Computed values

- tetragonal AuMn2KAs2 [I4mm, tetragonal]: r2SCAN+rVV10 ρ 5.74 g/cm3, decomposition energy (negative if stable) 32 meV per atom, atomization energy per atom 3.46 eV/atom